double perovskite NbDySr2O6, europium on the dysprosium site (Eu_Dy) by r²SCAN with HSE06 band edges → number of unpaired spins in the +2 charge state (4f electrons not counted) 4, number of unpaired spins in the +1 charge state (4f electrons not counted) 5, number of unpaired spins in the 0 charge state (4f electrons not counted) 6, number of unpaired spins in the -1 charge state (4f electrons not counted) 7
TbSF in P4/nmm, praseodymium on the terbium site (Pr_Tb) by r²SCAN with HSE06 band edges → number of unpaired spins in the +1 charge state (4f electrons not counted) 1, number of unpaired spins in the 0 charge state (4f electrons not counted) 0.00
Mg3TeO6 in R-3, thulium on the magnesium site (Tm_Mg) by r²SCAN with HSE06 band edges (remark: further charges may be stable) → number of unpaired spins in the +1 charge state (4f electrons not counted) 0.00, number of unpaired spins in the 0 charge state (4f electrons not counted) 1
Bi2Mg2Ca in P-3m1, promethium on the calcium site (Pm_Ca) by r²SCAN+rVV10 with HSE06 band edges (remark: further charges may be stable) → number of unpaired spins in the +1 charge state (4f electrons not counted) 0.00, number of unpaired spins in the 0 charge state (4f electrons not counted) 1
ZnErCsSe3 in Cmcm, magnesium on the erbium site (Mg_Er) by r²SCAN+rVV10 with HSE06 band edges (remark: further charges may be stable) → number of unpaired spins in the 0 charge state (4f electrons not counted) 1, number of unpaired spins in the -1 charge state (4f electrons not counted) 0.00
La3CuSnSe7 in P63, Er on La's site by r²SCAN+rVV10 with HSE06 band edges (remark: further charges may be stable) → number of unpaired spins in the +1 charge state (4f electrons not counted) 1, number of unpaired spins in the 0 charge state (4f electrons not counted) 0.00, number of unpaired spins in the -4 charge state (4f electrons not counted) 0.00
DyPS4 in I41/acd, interstitial dysprosium (Dy_i) by r²SCAN with HSE06 band edges → number of unpaired spins in the +3 charge state (4f electrons not counted) 0.00, number of unpaired spins in the +1 charge state (4f electrons not counted) 0.00, number of unpaired spins in the 0 charge state (4f electrons not counted) 1
Ca2SrP2 in P-3m1, neodymium on the calcium site (Nd_Ca) by r²SCAN+rVV10 with HSE06 band edges (remark: further charges may be stable) → number of unpaired spins in the +1 charge state (4f electrons not counted) 0.00, number of unpaired spins in the 0 charge state (4f electrons not counted) 1
MgSiO3 perovskite, erbium on the magnesium site (Er_Mg) by r²SCAN with HSE06 band edges (remark: further charges may be stable) → number of unpaired spins in the +1 charge state (4f electrons not counted) 0.00, number of unpaired spins in the 0 charge state (4f electrons not counted) 1
beta-Mo2SmRbO8, zirconium on the samarium site (Zr_Sm) by r²SCAN with HSE06 band edges (remark: further charges may be stable) → number of unpaired spins in the +1 charge state (4f electrons not counted) 0.00, number of unpaired spins in the 0 charge state (4f electrons not counted) 1
BaSb2O6 in P-31m, terbium on the barium site (Tb_Ba) by r²SCAN with HSE06 band edges (remark: further charges may be stable) → number of unpaired spins in the +1 charge state (4f electrons not counted) 0.00, number of unpaired spins in the 0 charge state (4f electrons not counted) 1
2H-MoS2 in P63/mmc, Gd on Mo's site by r²SCAN+rVV10 with HSE06 band edges (remark: further charges may be stable) → number of unpaired spins in the 0 charge state (4f electrons not counted) 1
TiMg6O8 in Fm-3m, thulium on the magnesium site (Tm_Mg) by r²SCAN with HSE06 band edges → number of unpaired spins in the +1 charge state (4f electrons not counted) 0.00, number of unpaired spins in the 0 charge state (4f electrons not counted) 1
NdKS2 in R-3m, potassium on the neodymium site (K_Nd) by r²SCAN+rVV10 with HSE06 band edges (remark: further charges may be stable) → number of unpaired spins in the -1 charge state (4f electrons not counted) 1, number of unpaired spins in the -2 charge state (4f electrons not counted) 0.00
YOF in Pnma, Pm on Y's site by r²SCAN with HSE06 band edges (remark: further charges may be stable) → number of unpaired spins in the 0 charge state (4f electrons not counted) 0.00, number of unpaired spins in the -1 charge state (4f electrons not counted) 1, number of unpaired spins in the -3 charge state (4f electrons not counted) 1, number of unpaired spins in the -4 charge state (4f electrons not counted) 0.00
Ga2TeSe2 in I41md, praseodymium on the gallium site (Pr_Ga) by r²SCAN+rVV10 with HSE06 band edges → number of unpaired spins in the +2 charge state (4f electrons not counted) 0.00, number of unpaired spins in the +1 charge state (4f electrons not counted) 1, number of unpaired spins in the 0 charge state (4f electrons not counted) 0.00, number of unpaired spins in the -2 charge state (4f electrons not counted) 0.00